Computed values

When a surface O atom (bonded to 2 Hf, and to Hf of the adsorbate; 0.1 Å below the adsorbate-free surface's top heavy atom; O-Hf 2.05 to 2.15 Å, O-adsorbate Hf 2.03 Å; one of 2 alike) beside the adsorbed product of the step O-H* + O-Hf(NMe2)3* → (O)2Hf(NMe2)2* + HNMe2 (earlier: Hf(NMe2)4 binds at O-H and loses NMe2 as HNMe2) on hydroxylated monoclinic HfO2(001), with 7.6 bridging OH per nm² (coverage 0.95 per nm²) is calculated with r2SCAN on r2SCAN+rVV10 geometries (remark: the product may have lower forms), the Bader charge of O (ground state) is -1.27 e, the Bader charge of O (with the core hole, counting its charge) is -0.78 e and the range of the initial-state O 1s shifts over the like atoms (highest less lowest) is 0.12 eV. When the recoil ejection of SiF2 from the surface of OH-terminated a-SiO2, reconstructed, then dosed with HF at 2.8 nm⁻² (center-of-mass impulse on SiF2 along the outward normal, with its Si atom 3.09 Å below the highest atom and 2 Si-O bonds to the substrate, cell area 1.45 nm², T = 0 K) is calculated with r²SCAN (remark: a learned potential made the glass), the mean length of its Si-O bonds to the surface (before the kick) is 1.60 Å, the mean Si-F bond length within the group (before the kick) is 1.58 Å, the total Bader charge of the group (before the kick) is 1.57 e, the Bader charge of the kicked Si (before the kick) is 3.25 e and the mean Bader charge of the O bonded to it (before the kick) is -1.62 e.